When Sc2WRu5B2 [P4/mbm] is calculated with r²SCAN, the volume is 13.4 Å³ per atom. When YPt$_2$CuGa [I$\bar{4}$m2] is calculated with r²SCAN, the states at Fermi level with spin-orbit coupling is 0.41 per eV per atom. When monoclinic K₂Cr₂USe₆ [No. 12] is calculated with r²SCAN+rVV10, the energy of formation is -1.25 eV per atom. When NiH$_4$I$_2$O$_{10}$·6H$_2$O [P2$_1$/c] is calculated with r²SCAN+rVV10, the magnetisation is 0.077 T. When La3Mg3Pd2Pt [P-62m] is calculated with r²SCAN, the electrons per atom (filled shells, La 5d) is 2.4, the band centre from the Fermi level (filled shells, La 5d) is -2.03 eV, the electrons per atom (filled shells, La 4f) is 0.2, the band centre from the Fermi level (filled shells, La 4f) is -1.89 eV, the electrons per atom (filled shells, Pd 4d) is 9.3 and the band centre from the Fermi level (filled shells, Pd 4d) is -3.37 eV. We ran r²SCAN+rVV10 on RbHoSe$_4$ [P4/nbm] and found that its nearest neighbours (Se–Se) is 2.40 Å, its nearest neighbours (Ho–Se) is 2.95 Å and its nearest neighbours (Rb–Se) is 3.51 Å. When MgFeTiO4 [P4122] is calculated with HSE06, the sizes of the largest moments within atomic spheres (Fe) is 3.35 μB. When rock-salt NdSe [Fm-3m] is calculated with r²SCAN+rVV10, the interband ε2 (3 eV) is 1.2 and the interband ε2 (5 eV) is 6.7. When europium oxysulfate (Eu$_2$O$_2$(SO$_4$)) [C2/c] is calculated with r²SCAN, the interband ε2 (3 eV) is 0.27 and the interband ε2 (5 eV) is 0.05. When VMo2B4 [Immm] is calculated with r²SCAN, the plasma frequency is 4.92 eV, the rms Fermi velocity is 5.01 ×10⁵ m/s, the resistivity times mean free path is 11.0 ×10⁻¹⁶ Ω m², the lowest plasma frequency is 4.62 eV, the highest plasma frequency is 5.24 eV and the resistivity times mean free path along best axis is 10.3 ×10⁻¹⁶ Ω m². When HfCo$_2$Ga$_3$ [P6/mmm] is calculated with r²SCAN, the unscreened plasma energy of free electrons is 2.43 eV, the least unscreened plasma energy over polarisations is 1.70 eV, the lowest plasmon is 16.65 eV, the sunlight absorbed by an opaque piece is 47 %, the daylight through a 10 nm film is 32 % and the width of hyperbolic range is 0.00 eV. When CuTa4Se8 [P63/mmc] is calculated with r²SCAN, the interband ε2 (3 eV) is 7.8 and the interband ε2 (5 eV) is 12.